First-principles data

Formula; Symmetry; Method; Formation energy per atom [eV atom⁻¹]; observed
BaSrTiSnO6; No. 82; revPBE; -2.5; -
LiAlSi2O6; C2/c; GGA-PBE; -2.8; formation enthalpy -730.1 kcal/mol (α spodumene, 298 K)
KSbSe2; No. 13; PET-OMat-S+D3(BJ) (machine-learned potential); -0.7; -
Ta2O5; No. 59; GGA-PBEsol; -2.8; Ta2O5 (phase not stated): formation enthalpy -2089.2 kJ/mol